{"compound": "Ca-In compound Ca5In", "space_group": "P4/mmm", "method": "DFT-r2SCAN", "real part of the dielectric function at 633 nm": -8.6, "imaginary part of the dielectric constant at a wavelength of 633 nm": 4.5}
{"compound": "La2Ni3AgSb4", "space_group": "P-4m2", "method": "DFT-r2SCAN", "real part of the dielectric function at 633 nm": 1.6, "imaginary part of the dielectric constant at a wavelength of 633 nm": 19}
{"compound": "Ca-Ir compound CaIr2", "space_group": "P63/mmc", "method": "DFT-r2SCAN", "real part of the dielectric function at 633 nm": -6.3, "imaginary part of the dielectric constant at a wavelength of 633 nm": 28}
{"compound": "Y-Zr-Ir compound Y2ZrIr3", "space_group": "P-3m1", "method": "DFT-r2SCAN", "real part of the dielectric function at 633 nm": -3.7, "imaginary part of the dielectric constant at a wavelength of 633 nm": 12}
{"compound": "Mg-In-Ga compound MgInGa6", "space_group": "P4/mmm", "method": "DFT-r2SCAN", "real part of the dielectric function at 633 nm": -53, "imaginary part of the dielectric constant at a wavelength of 633 nm": 19}
{"compound": "barium strontium protactinium oxide Ba4SrPa3O12", "space_group": "Im-3m", "method": "DFT-r2SCAN", "real part of the dielectric function at 633 nm": 4.3, "imaginary part of the dielectric constant at a wavelength of 633 nm": 0.20}
{"compound": "Sc-Ni-Cu compound Sc4Ni3Cu", "space_group": "P4/mmm", "method": "DFT-r2SCAN", "real part of the dielectric function at 633 nm": -0.96, "imaginary part of the dielectric constant at a wavelength of 633 nm": 5.8}
{"compound": "stannite Cu2CdSnSe4", "space_group": "I-42m", "method": "DFT-r2SCAN", "real part of the dielectric function at 633 nm": 6.1, "imaginary part of the dielectric constant at a wavelength of 633 nm": 4.6}
{"compound": "Ni-Ag-Zn compound NiAg2Zn3", "space_group": "Cmmm", "method": "DFT-r2SCAN", "real part of the dielectric function at 633 nm": -7.7, "imaginary part of the dielectric constant at a wavelength of 633 nm": 8.0}
{"compound": "Ba3AgTl2", "space_group": "Cmmm", "method": "DFT-r2SCAN", "real part of the dielectric function at 633 nm": -7.2, "imaginary part of the dielectric constant at a wavelength of 633 nm": 12}
{"compound": "Sr-Pd-Al compound SrPd6Al12", "space_group": "R-3m", "method": "DFT-r2SCAN", "real part of the dielectric function at 633 nm": 1.3, "imaginary part of the dielectric constant at a wavelength of 633 nm": 29}
{"compound": "Pd-Pt-Ga compound PdPt3Ga4", "space_group": "R3", "method": "DFT-r2SCAN", "real part of the dielectric function at 633 nm": 8.9, "imaginary part of the dielectric constant at a wavelength of 633 nm": 19}